r2SCAN on HSE06 geometries gives Cl on O's site next to N on O's site in monoclinic ZrO2 in P21/c (charge +1, spin 1/2, on the O site with 3 Zr at a mean 2.09 Å and the O site with 3 Zr at a mean 2.09 Å, about C1 symmetry, nucleus: Zr with 6 O at 2.06 to 2.30 Å and 1 N at 2.16 Å, 2.16 Å from the atom with the most spin) (remark: this charge is never the stable one) a ⁹¹Zr nuclear quadrupole coupling constant (NQCC) of -23.4 MHz and an integrated spin magnetization in the atom's Voronoi volume of 0.004 electrons. PBEsol on HSE06 geometries predicts that a Sc atom occupying a Hf lattice site (Sc_Hf) in ordered Hf0.5Zr0.5O2 in #7 (polar orthorhombic phase, Hf and Zr in alternate (001) planes, charge 0, spin 1/2, about C1 symmetry, nucleus: Zr with 7 O at 2.02 to 2.27 Å, 2.27 Å from the atom with the most spin) (remark: a lower, rearranged state exists) has a ⁹¹Zr nuclear quadrupole coupling constant (NQCC) of -29.7 MHz and an integrated spin magnetization in the atom's Voronoi volume of -0.008 electrons.